Computed values

Q: What does HSE06 ΔSCF give for a Ga atom (bonded to 3 O at 1.78 to 1.81 Å and 1 F at 1.95 Å; bonded to the added F; 0.5 Å into the β-Ga2O3 from the interface) at an O vacancy with added F (charge +1; 1.1 Å into the β-Ga2O3 from the interface) in a stack of a-Al2O3/(-201) β-Ga2O3 heterostructure (remark: atoms' shifts narrowly missed their lab check; one small model of the interface; the glass has partly ordered)?
A: The Ga 2p binding energy shift with respect to the same atom without the defect is 1.09 eV.

Q: What does LAK ΔSCF on r2SCAN geometries give for the nearest metal to an H on metal at an O vacancy holding one H (charge +1) in InGaZnO4 (amorphous, quench rate = 3 K/ps) (remark: not checked against measurements; a learned potential made the glass; without the cell's charged background, about 0.2 eV higher per unit of positive charge; most sites include a lasting rearrangement of the glass)?
A: The mean Ga 2p core-level binding-energy shift over 9 Ga sites (relative to the Ga mean in the defect-free film) is 0.19 eV, the minimum Ga 2p core-level binding-energy shift over 9 Ga sites (relative to the Ga mean in the defect-free film) is -0.09 eV and the Ga 2p BE shift vs. the defect-free film's Ga mean (highest of 9 sites occupied by Ga) is 0.48 eV.

Q: What does HSE06 ΔSCF on r2SCAN geometries give for a Ga atom (neighbours O at 1.79, 1.85, 1.87 and 1.88 Å; nearest metal In at 2.99 Å) in amorphous In-Ga-Zn oxide (In:Ga:Zn = 2:1:1) (defect-free, quenched sample 7) (remark: not checked against measurements; a learned potential made the glass)?
A: The Ga 2p core-level binding energy shift relative to the Ga average in the defect-free film is -0.10 eV.

Q: What does HSE06 ΔSCF on r2SCAN geometries give for a metal with a share of the trapped electrons at an O vacancy (charge 0) in a-InGaZnO (In:Ga:Zn = 1:1:2) (remark: not checked against measurements; a learned potential made the glass; some sites include a lasting rearrangement of the glass)?
A: The mean Ga 2p core-level binding-energy shift over 14 Ga sites (relative to the Ga mean in the defect-free film) is -0.37 eV, the minimum Ga 2p core-level binding-energy shift over 14 Ga sites (relative to the Ga mean in the defect-free film) is -0.85 eV, the Ga 2p BE shift vs. the defect-free film's Ga mean (highest of 14 sites occupied by Ga) is 0.11 eV and the 1σ scatter in ΔEB(Ga 2p) over 14 sites where the atom is Ga is 0.27 eV.

Q: What does LAK ΔSCF on r2SCAN geometries give for a Ga atom (neighbours O at 1.80, 1.83, 1.85 and 1.90 Å; nearest metal Ga at 3.00 Å) in amorphous In-Ga-Zn oxide (In:Ga:Zn = 2:2:1) (defect-free, quenched sample 4) (remark: not checked against measurements; a learned potential made the glass)?
A: The Ga 2p core-level binding energy shift relative to the Ga average in the defect-free film is -0.09 eV.

Q: What does LAK ΔSCF on r2SCAN geometries give for a Ga atom (neighbours O at 1.82, 1.83, 1.85 and 1.92 Å; nearest metal Ga at 2.80 Å; 2.62 Å from the defect) at interstitial H (charge +1; as a hydroxyl; nearest metals Ga at 2.4 Å, Ga at 2.6 Å, In at 2.7 Å, Ga at 2.9 Å and Ga at 3.6 Å) in a-InGaO (In:Ga = 1:5) (remark: not checked against measurements; a learned potential made the glass; without the cell's charged background, about 0.2 eV higher per unit of positive charge)?
A: The Ga 2p core-level binding energy shift relative to the Ga average in the defect-free film is 0.16 eV.

Task: estimate the PBEsol ΔSCF on r2SCAN geometries result for the Ga-F pair (Ga_Si–F_i) in diamond cubic Si (Fd-3m, no. 227) (charge 0, atom: Ga with 1 F at 1.99 Å and 3 Si at 2.35 to 2.36 Å, part of the defect) (remark: such values missed their lab check, which had only other elements; one k-point can split like atoms by about 0.3 eV).
Answer: ΔEB(Ga 2p) relative to Ga_Si (q = -1) 0.93 eV

Q: What does LAK ΔSCF on r2SCAN geometries give for a Ga atom (neighbours O at 1.89, 1.92 and 1.97 Å; H at 1.55 Å; nearest metal Ga at 3.12 Å; 1.55 Å from the defect) at interstitial H (charge -1; as H on metal; nearest metals Ga at 1.6 Å, Ga at 2.4 Å, Ga at 2.6 Å, Ga at 2.9 Å and Ga at 2.9 Å) in Ga2O3 in the amorphous state (remark: not checked against measurements; a learned potential made the glass; the structure isn't a minimum in HSE06; usually not the lowest form at this charge; without the cell's charged background, about 0.2 eV higher per unit of positive charge)?
A: The Ga 2p core-level binding energy shift relative to the Ga average in the defect-free film is -0.27 eV.

Q: What does r2SCAN ΔSCF give for a Ga atom (neighbours O at 1.81, 1.85, 1.89 and 1.92 Å; nearest metal Ga at 3.08 Å; 2.67 Å from the defect) at interstitial H (charge +1; as a hydroxyl; nearest metals Ga at 2.5 Å, Ga at 2.6 Å, In at 2.7 Å, Ga at 2.7 Å and In at 2.9 Å) in a-InGaO (In:Ga = 1:2) (remark: not checked against measurements; a learned potential made the glass; includes a lasting rearrangement of the glass; without the cell's charged background, about 0.2 eV higher per unit of positive charge)?
A: The Ga 2p core-level binding energy shift relative to the Ga average in the defect-free film is 0.38 eV.

Q: What does HSE06 ΔSCF give for a Ga atom (bonded to 5 O at 1.82 to 2.16 Å; 0.4 Å into the β-Ga2O3 from the interface) in a stack of a-SiO2/(-201) β-Ga2O3 heterostructure (remark: atoms' shifts narrowly missed their lab check; one small model of the interface)?
A: The Ga 2p BE shift vs. the mean BE inside β-Ga2O3 is -0.51 eV.

Task: estimate the HSE06 ΔSCF on r2SCAN geometries result for a Ga atom (neighbours O at 1.85, 1.86 and 1.93 Å; H at 1.54 Å; nearest metal Ga at 2.86 Å; 1.54 Å from the defect) at interstitial H (charge -1; as H on metal; nearest metals Ga at 1.5 Å, Ga at 2.7 Å, In at 2.8 Å, Ga at 3.0 Å and Ga at 3.0 Å) in a-InGaZnO (In:Ga:Zn = 1:2:1) (remark: not checked against measurements; a learned potential made the glass; usually not the lowest form at this charge; includes a lasting rearrangement of the glass; without the cell's charged background, about 0.2 eV higher per unit of positive charge).
Answer: Ga 2p core-level binding energy shift relative to the Ga average in the defect-free film -0.64 eV

Q: What does HSE06 ΔSCF on r2SCAN geometries give for a Ga atom (neighbours O at 1.84, 1.87, 1.93 and 2.15 Å; H at 1.73 Å; nearest metal Ga at 3.10 Å; 1.73 Å from the defect) at an O vacancy holding one H (charge +1; as H on metal; the missing O was bonded to 2 In and 1 Ga; nearest metals Ga at 1.7 Å, In at 2.2 Å, In at 2.3 Å, Zn at 2.7 Å and Zn at 3.5 Å) in a-InGaZnO (In:Ga:Zn = 4:2:3) (remark: not checked against measurements; a learned potential made the glass; without the cell's charged background, about 0.2 eV higher per unit of positive charge)?
A: The Ga 2p core-level binding energy shift relative to the Ga average in the defect-free film is 0.22 eV.